Calculated properties

| crystal | space group | case | functional | remark | result |
|---|---|---|---|---|---|
| diamond cubic Si | Fd-3m | In on Si's site next to S on Si's site, charge 0, spin 1/2, about C3v symmetry, nucleus: Si with 4 Si at 2.36 Å, 4.49 Å from the atom with the most spin, mean of 3 alike | r²SCAN on HSE06 geometries | probably depends on the cell's size; the isotropic part lacks core polarization | isotropic ²⁹Si hyperfine coupling a -7.98 MHz; axial ²⁹Si hyperfine coupling b (A∥ = a + 2b) 0.06 MHz |
| clean GaN(101̄0) surface | - | reaction NH3(g) → NH2* + H* (dissociative adsorption; NH2 goes to the Ga atom and H to the N atom) at two top atoms that face each other across a trough (bare Ga and bare N), cell cross-section 1.32 nm² parallel to the surface | r²SCAN+rVV10 | not checked against measurements | adsorption energy before reaction (negative if bound) -1.67 eV; reaction energy (from the separated reactants to the product) -1.69 eV |
| Me-amd* → CH₃NC(CH₃)NCH₂* + H* on the (110) surface of CoSi₂, Co/Si-terminated | - | Me-amd: N,N'-dimethylacetamidinate | RPBE//rev-vdW-DF2 | not checked against measurements | reaction energy (each species adsorbed separately) -0.05 eV |
| oxidative addition reaction PtCl₂(CO) + HF → PtHCl₂F(CO) in the gas phase | - | - | ωB97M-V//ωB97X-D3(BJ) | this method missed its lab check on transition metals' reaction enthalpies; a species has a lower, rearranged form | reaction enthalpy at 298 K 63.1 kJ/mol; Gibbs energy of reaction at 100 °C and 1 bar 115.1 kJ/mol; Gibbs energy of reaction at 200 °C and 1 bar 128.8 kJ/mol; Gibbs energy of reaction at 300 °C and 1 bar 142.4 kJ/mol; Gibbs energy of reaction at 400 °C and 1 bar 155.8 kJ/mol |
| the reaction NiI* → Ni* + I* on Ni/Si-terminated NiSi(010) (axes b < a < c) | - | - | optB88-vdW//rev-vdW-DF2 | the same calculation in rev-vdW-DF2 missed its lab check | activation barrier from the adsorbed reactant 0.26 eV |
| monoclinic hafnium(IV) oxide | P2₁/c | barium–sulfur defect pair (BaHf–SO), charge -1, spin 1/2, on the O site with 3 Hf at a mean 2.08 Å, about C1 symmetry, nucleus: O with 3 Hf at 2.10 to 2.15 Å, 2.54 Å from the atom with the most spin | HSE06 | this charge is never the stable one | principal ¹⁷O hyperfine value (smallest in size) -5.96 MHz; principal ¹⁷O hyperfine value (middle in size) -6.28 MHz; principal ¹⁷O hyperfine value (largest in size) -28.7 MHz; core-polarization part of the isotropic ¹⁷O hyperfine coupling 6.03 MHz |
| adsorbed Al(C₂H₅)₃I on the Al-terminated ZrAl₃(110) slab in the D0₂₃ structure | - | - | optB88-vdW//rev-vdW-DF2 | the same calculation in rev-vdW-DF2 missed its lab check | formation energy (against Al(s), CH4(g), HI(g) and H2(g)) 1.22 eV |
| gaseous SnH3Me | - | name: trihydrido(methyl)tin | binary-encounter-Bethe (BEB) theory on G0W0 levels//ωB97X-D3(BJ) | not checked against measurements | total electron-impact ionization cross section at 12 eV 0.249 Å²; total electron-impact ionization cross section at 15 eV 1.53 Å²; total electron-impact ionization cross section at 20 eV 3.86 Å²; total electron-impact ionization cross section at 30 eV 6.77 Å²; total electron-impact ionization cross section at 50 eV 8.56 Å²; total electron-impact ionization cross section at 70 eV 8.63 Å² |
| gaseous SiH3(OPh) | - | name: (phenoxy)silane | binary-encounter-Bethe (BEB) theory on G0W0 levels//ωB97X-D3(BJ) | not checked against measurements | electron-impact ionization rate coefficient (Maxwellian electrons, kT = 2 eV) 5.8e-16 m³/s; electron-impact ionization rate coefficient (Maxwellian electrons, kT = 3 eV) 4.3e-15 m³/s; electron-impact ionization rate coefficient (Maxwellian electrons, kT = 5 eV) 2.7e-14 m³/s; electron-impact ionization rate coefficient (Maxwellian electrons, kT = 10 eV) 1.4e-13 m³/s |
| HfSiO4 | I41/amd | B on Si's site next to Y on Hf's site, charge -1, spin 1/2, about Cs symmetry, nucleus: O with 1 B at 1.48 Å, 1 Hf at 2.20 Å and 1 Y at 2.44 Å, with the most spin | HSE06 | - | principal ¹⁷O hyperfine value (smallest in size) 39.5 MHz; principal ¹⁷O hyperfine value (middle in size) 39.6 MHz; principal ¹⁷O hyperfine value (largest in size) -194 MHz; core-polarization part of the isotropic ¹⁷O hyperfine coupling 65.9 MHz |
| Al(CH₂CHCH₂)(C₂H₅)* → Al(CH₂CHCH₂)* + C₂H₅* on Al-terminated NiAl(100) | - | - | r²SCAN+rVV10//rev-vdW-DF2 | this method puts whole depositions too far uphill | reaction energy (each species adsorbed separately) -0.18 eV |
| non-crystalline In-Ga oxide of metal composition In:Ga = 1:2 | - | O atom (bonded to 1 In and 3 Ga; 3.90 Å from the defect) at an O vacancy (charge 0; the missing O was bonded to 3 In and 1 Ga; nearest metals In at 1.7 Å, Ga at 2.1 Å, In at 2.3 Å, In at 2.4 Å and Ga at 3.0 Å) | HSE06 on r²SCAN geometries | such values missed their lab check; a learned potential made the glass | quadrupole coupling C_Q of ¹⁷O 3.44 MHz |
| non-crystalline In-Ga oxide of metal composition In:Ga = 3:1 | - | In atom (bonded to 5 O at 2.07 to 2.26 Å) (the lower in coupling of 2 such), non-defective cell, melt-quench realization 8 | r²SCAN with semicore states | such values missed their lab check, which had only other elements; a learned potential made the glass | quadrupole coupling C_Q of ¹¹⁵In -219 MHz |
| reactant complex of the gas-phase reaction Ru(cyclo[CHCHCHCHN])(EtCp) + Si(OH)3(Si(OH)3) → Ru(cyclo[CHCHCHCHN])(Si(OH)3) + Si(OH)3(cyclo[C(CH2CH3)CHCHCHCH]) | - | singlet; second reactant: a molecular model of an oxygen vacancy, which is an Si-Si bond; surface modeled: silica | ωB97X-D3(BJ) | - | Si-C distance (bond that the reaction forms) 4.77 Å; Si-C Mayer bond order (bond that the reaction forms) 0.00 |
| bare anatase TiO2(101) | - | surface Ti atom (bonded to 5 O and H, and to C of the adsorbate; 0.7 Å below the adsorbate-free surface's top heavy atom) beside intact adsorbed AlEt3, coverage 0.86 per nm² | r²SCAN on r²SCAN+rVV10 geometries | at best metastable, as a reacted form is lower; less sure, as electrons probably drifted into a level that the hole pulls down | Bader charge of Ti (with the core hole, counting its charge) 2.00 e |
| O₃(a) → O₂(a) + O(a) on the Rh(211) surface with a preadsorbed oxygen density of 7.5 atoms/nm² | - | 1.07 nm² of surface per periodic cell | harmonic transition-state theory on rev-vdW-DF2 | this method missed its lab check on clean surfaces' barriers; an adsorbed state may be short-lived; the layer rearranges into a higher form than its reference, and a lower one may exist; no saddle, as the path falls straight to the products | log10 of the backward rate constant in s⁻¹ (300 °C, per site at unit coverages) -3.1 |
| H₃O⁺-promoted hydrolysis in water of the In-O bond in In(OH)₂(H₂O)-OSi(OH)₃, a cluster model of indium silicate | - | reactants plus 3 explicit H2O, etchant conc. 1 M, hydrolysis route | LC-ωPBE-D3(BJ)/SMD//B3LYP-D4 | this method missed its lab check; includes the metal's uptake of water; the metal may hold too few waters; forms with a further bridge, which can be much lower, were left out | Gibbs energy of the product complex relative to the separated reactants (25 °C) -37.3 kJ/mol |
| amorphous Ta₂O₅ surface bearing 4.7 OH groups per nm² | - | reaction O-Ta(NMe2)4* + H2O → O-Ta(NMe2)3(OH)* + HNMe2 (co-reactant's ligand exchange; following O-H* + Ta(NMe2)5 → O-Ta(NMe2)4* + HNMe2; the grafted Ta is bonded to one O and one OH of the surface), cell cross-section 1.27 nm² parallel to the surface | ωB97M-V//r²SCAN+rVV10 | r2SCAN+rVV10 missed its lab check on barriers; a barrierless path may exist; one patch of a glass that a learned potential made; the path ends above the lowest product, and the step's own rise may be far lower | overall barrier (largest rise from any state to a later one, desorption included) 1.03 eV |
| gas-phase reaction Ru(C2H5)Cp(CO)2 + SiH3NHSiH3 → Ru(N(SiH3)2)Cp(CO)2 + C2H6 | - | second reactant: a molecular model of an imide bridge; surface modeled: silicon nitride | PBE0-D3(BJ)//ωB97X-D3(BJ) | not checked against measurements | reaction enthalpy at 298 K -12.7 kJ/mol |
| galena (PbS) | Fm-3m | Si on Pb's site | DD-RSH-CAM + a hydrogenic model with r²SCAN's band mass | spin-orbit coupling matters here, and is left out; this method missed its lab check | transition level above valence band (+2/+1) 0.59 eV; transition level below conduction band (+2/+1) 0.00 eV; transition level above valence band (+1/0) 0.59 eV; transition level below conduction band (+1/0) 0.00 eV |
| reaction Ru(EtCp)(dmpd)* → Ru(EtCp)* + dmpd* on Ru(10-15) precovered with 5.9 NH per nm² | - | 1.69 nm² cell, dmpd: 2,4-dimethylpentadienyl | RPBE//rev-vdW-DF2 | the layer rearranges into a higher form than its reference, and a lower one may exist; the search may have missed a lower arrangement of the layer; the reactant is unbound in this method, so this means little | activation barrier from the adsorbed reactant 0.66 eV |
| a-SiO₂ terminated by OH at an areal density of 4.1 nm⁻² | - | band of the umbrella of CH3 bonded to C (mixed with the wag of CH2 bonded to C and N; one mode per cell) at the reacting site after the step O-H* + (O)2Hf(NEtMe)2* → (O)3Hf(NEtMe)* + HNEtMe (earlier: Hf(NEtMe)4 binds at O-H and loses NEtMe as HNEtMe, then the grafted group loses NEtMe as HNEtMe to another O-H), cell covering 1.5 square nanometres | rev-vdW-DF2 | not checked against measurements; one small patch, and a learned potential made the glass; the product may have lower forms | infrared intensity (per cell, field normal to the surface) 3.8 km/mol |
| amorphous In-Ga-Zn oxide (In:Ga:Zn = 3:1:1) | - | O atom (bonded to 2 In and 1 Ga at 1.82 to 2.13 Å), defect-free, quenched sample 6 | r²SCAN with semicore states | such values missed their lab check; a learned potential made the glass | quadrupole coupling C_Q of ¹⁷O 5.95 MHz |
| theta-aluminum(III) oxide | - | aluminum vacancy (VAl), Al site with 4 O ligands, mean bond length 1.77 Å, net spin moment 2 μB when the charge is -1 and 1 μB when it is -2, metastable geometry at charge -1 | DD-r²SCAN | - | transition level above valence band (-1/-2) 2.78 eV; transition level below conduction band (-1/-2) 5.87 eV |
| monoclinic Al₇BN₈ | Cm | substitutional iridium impurity at the aluminum site (IrAl), at the 4b lattice site of an ordered alloy, with 4 nitrogen neighbours averaging 1.90 Å from the site, grown to favour this defect most, with iridium at a chemical potential of 0 eV and aluminum at -2.23 eV, taking the pure elements as zero | r²SCAN with HSE06 band edges | the host itself is unstable; the chemical potentials are unsure; not checked against measurements | formation energy with Fermi level at valence band top (charge +2) 0.81 eV; formation energy with Fermi level at valence band top (charge +1) 2.54 eV; formation energy with Fermi level at valence band top (charge 0) 4.80 eV; formation energy with Fermi level at valence band top (charge -1) 7.70 eV; formation energy with Fermi level at valence band top (charge -2) 11.18 eV; formation energy with Fermi level at valence band top (charge -3) 15.31 eV |
| non-crystalline In–Ga–Zn oxide with [In]:[Ga]:[Zn] = 5:1:6 | - | O atom (bonded to 1 In and 2 Zn at 1.91 to 2.12 Å), non-defective cell, melt-quench realization 6 | r²SCAN with semicore states | such values missed their lab check; a learned potential made the glass | quadrupole coupling C_Q of ¹⁷O 3.52 MHz |
| non-crystalline In-Ga oxide of metal composition In:Ga = 2:1 | - | O atom (bonded to 3 In and 1 Ga; to 2 In and 1 Ga without the defect; 3.05 Å from the defect) at an O vacancy holding two H (charge +2; as one H on metal and a hydroxyl; the missing O was bonded to 2 In and 2 Ga; nearest metals Ga at 1.8 Å, Ga at 1.9 Å, In at 2.7 Å, In at 3.2 Å and Ga at 3.5 Å) | HSE06 on r²SCAN geometries | such values missed their lab check; a learned potential made the glass; includes a lasting rearrangement of the glass | quadrupole coupling C_Q of ¹⁷O 3.66 MHz |
| bare (0001) face of beta-Si₃N₄ | - | C atom (bonded to 2 H, N and C; C-N 1.50 Å, C-C 1.52 Å) of intact adsorbed Zr(NEtMe)4, adsorbate coverage of 0.67 per nm² | PBEsol ΔSCF on r²SCAN+rVV10 geometries | its lab check passed, but had no case like this; the surface is metastable, as it has a lower form; partly dissociated, with a bond stretched by over 18% | core-level C 1s binding energy (from the vacuum level of the adsorbate-free surface, calibrated to one measured line) 290.65 eV |
| 4H-carborundum | - | phosphorus–oxygen defect pair (P_Si–Oᵢ), 4H polytype, charge -1, Cs symmetry, local vibrational mode: the highest of 5, mostly of atoms other than the defect's O and P, in a phonon gap | r2SCAN | its lab check passed, but had no case like this | harmonic wavenumber 700 cm-1; harmonic wavenumber (¹³C in place of ¹²C at a C 1.91 Å from the defect's P) 684 cm-1 |
| F_i near the a-Al₂O₃/a-InGaZn₄O₇ interface | - | z = 5.3 Å into a-Al₂O₃ (z = 0 at interface 1), nearest bonded atoms 2 Al at q = +1 and 1 Al at q = -1 | TASK | one site in one model; one charge is only metastable; the glass itself may hold the carrier; includes a wider rearrangement of the stack; involves a charge at which the stack's own anions bond to each other; the same calculation in HSE06 missed its lab check | transition level above valence band of amorphous InGaZn4O7 (+1/0) -0.06 eV |
| Cu at the Σ = 5 (210)[001] symmetric tilt grain boundary in bcc W | - | substitutional at W site, 1.11 solute atoms/nm² | r2SCAN | - | shortest Cu-W distance 2.47 Å; Bader charge of the Cu solute -0.62 e; expansion normal to the boundary, relative to the clean one -0.04 Å |
| indium adatom on copper (100) | - | - | transition-state theory on RPBE with r²SCAN+rVV10's prefactor | the same calculation in r2SCAN+rVV10 missed its lab check on barriers | rate per path of hopping in the easiest direction (25 °C) 1.7e+09 s⁻¹; rate per path of hopping in the easiest direction (100 °C) 7.3e+09 s⁻¹; rate per path of hopping in the easiest direction (250 °C) 3.7e+10 s⁻¹; rate per path of hopping in the easiest direction (400 °C) 9.2e+10 s⁻¹ |